First-principles data

MoCo₅ [P-62m, hexagonal], iridium replacing cobalt (next to 9 Co and 3 Mo), site fraction 1/30 | DFT (r2SCAN) (remark: doubtful) | mean density of states in a window of roughly ±0.4 eV centred on EF: 1.002 states/eV per atom | spin polarisation in the vicinity of the Fermi level: -35.30 % | largest on-site spin moment: 1.640 μ_B
V₄Cr₂Mn₃ [P-3m1, trigonal] | PET-OMat-S (machine-learned potential) | enthalpy of formation: -0.17 eV/atom
CuInSn(11-20) surface [R-3m, rhombohedral], 4.5 Å thick layer | hybrid DFT (HSE06) | calculated bandgap: 0.00 eV
Cs₃Rb₂CuSb₂ [R-3m, rhombohedral] | r²SCAN+D3(BJ) | calculated bandgap: 1.36 eV
PtNi2Cu3 [P3m1], (11-20) surface, 6.5 Å film | DFT (PBEsol) | work function φ: 4.77 eV
Ag₂Cu₂In(11-20) surface [R-3m, rhombohedral], 10.1 Å thick layer | hybrid DFT (HSE06) (remark: doubtful: it includes the strain energy of another functional's geometry) | surface formation energy: 0.54 J m⁻²
WMo5N6 [R32], Sb substituting for Mo (site 1 of 3), 1 in 20 | hybrid DFT (HSE06) | substitution energy: 3.71 eV
YScHf2P4 [P2/m], neutral Sc vacancy, 32-atom cell | DFT (PBEsol) | mean density of states in a window of roughly ±0.4 eV centred on EF: 0.277 states/eV per atom
Ag2Ga3Sn3 [C222] | DFT (PBEsol) | volume: 20.7 Å^3/atom
FeCoPt₂(010) surface [Cm, monoclinic], 8.0 Å thick layer | vdW-DF-cx (remark: doubtful: it includes the strain energy of another functional's geometry) | surface formation energy: 2.74 J m⁻²
monoclinic LaTaO4 [P21/c], Sc substituting for Ta, 1 in 4 | mBEEF | calculated largest energy gap near the Fermi level: 2.919 eV | calculated ε(lowest unoccupied) − ε(highest occupied): 0.659 eV
Mg₂CdSe₃(010) surface [Cc, monoclinic], 19.0 Å thick layer | N12-SX | calculated bandgap: 3.13 eV
Sn2S3, Cl substituting for S (2-fold site) in a sheet, 1 in 18 | r²SCAN+D3(BJ) | calculated largest energy gap near the Fermi level: 1.166 eV | calculated ε(lowest unoccupied) − ε(highest occupied): 0.000 eV
Mo3RuFe8 [P3m1], neutral Fe vacancy (site 4 of 4), 36-atom cell | DFT (PBEsol) | mean density of states in a window of roughly ±0.4 eV centred on EF: 1.259 states/eV per atom | spin polarisation in the vicinity of the Fermi level: 6.22 % | net spin magnetisation per cell: 16.94 μ_B | largest on-site spin moment: 1.198 μ_B
Mg5Sc3 [Cmmm], neutral Sc vacancy (14-fold site), 32-atom cell, Mg-rich | DFT (r2SCAN) | E_f: 1.23 eV
Sb2AsTeS [C2/m] | r²SCAN+rVV10 (remark: doubtful: it includes the strain energy of another functional's geometry) | enthalpy of formation: -0.15 eV/atom
Sr₅Au₂Ga [Fmmm, orthorhombic] | DFT (PBEsol) (remark: doubtful: it relaxed to a cell whose proportions differ from the given one's by over 8%) | mean density of states in a window of roughly ±0.4 eV centred on EF: 0.798 states/eV per atom
Ca₄Pt₃ [R-3m, rhombohedral] | DFT (PBEsol) | mean density of states in a window of roughly ±0.2 eV centred on EF: 0.336 states/eV per atom | Hill-averaged shear modulus GH: 27.24 GPa | VRH Young's modulus: 71.08 GPa | elastic stiffness constant C11: 97.22 GPa | elastic stiffness constant C12: 46.97 GPa | elastic stiffness constant C13: 41.67 GPa
Zr2NbSe6, I substituting for Se (next to 1 Nb and 2 Zr) in a sheet, 1 in 18 | DFT (r2SCAN) (remark: doubtful) | work function φ: 5.00 eV
Mg₄YPt₂ [P4₂/mnm, tetragonal] | DFT (PBEsol) | bulk modulus: 71 GPa
SrPt₂CuGa [I-4m2, tetragonal] | DFT (PBEsol) | volume: 18.9 Å^3/atom
Ba2Ag3Se2S2 [I4/mmm] | DFT (r2SCAN) | wavenumber of the lowest-lying optical phonon at the Brillouin zone centre (negative if imaginary): -31.30 cm-1
Mg₂Au₃Ag₄ [C2/m, monoclinic] | mBEEF | mean density of states in a window of roughly ±0.4 eV centred on EF: 0.263 states/eV per atom
K3Na3Bi2 [P3m1], (11-20) surface, 8.4 Å film | PET-OMat-S (machine-learned potential) | surface formation energy: 0.24 J m⁻²
AgCuIn₂Bi₂(110) surface [F222, orthorhombic], 4.8 Å thick layer | HSEsol | mean density of states in a window of roughly ±0.2 eV centred on EF: 0.203 states/eV per atom
TlTaSe₃(001) surface [Pnma, orthorhombic], 7.4 Å thick layer | hybrid DFT (HSE06) | calculated smallest valence-to-conduction band gap at the same k-point: 1.266 eV
Zr2TiGe2 [P4/mbm], (100) surface, 10.4 Å film | DFT (PBEsol) | work function φ: 3.62 eV
YBiO₂I₂ [P4mm, tetragonal], neutral bismuth interstitial, 24-atom simulation cell | DFT (LDA) | calculated largest energy gap near the Fermi level: 0.409 eV | calculated ε(lowest unoccupied) − ε(highest occupied): 0.000 eV
Ti₂WTa₂C₅ [R-3m, rhombohedral], neutral titanium vacancy, 40-atom simulation cell | hybrid DFT (HSE06) | mean density of states in a window of roughly ±0.4 eV centred on EF: 0.243 states/eV per atom
Hg₃STe₂(100) surface [Cmc2₁, orthorhombic], 6.7 Å thick layer | DFT (PBEsol) | surface formation energy: 0.17 J m⁻²
CsClF(110) surface [I4/mmm, tetragonal], 12.0 Å thick layer | HISS (remark: doubtful: it includes the strain energy of another functional's geometry) | surface formation energy: 0.10 J m⁻²
Mg2Ag3In [Cmmm], neutral H interstitial, 36-atom cell | r²SCAN-L | mean density of states in a window of roughly ±0.4 eV centred on EF: 0.216 states/eV per atom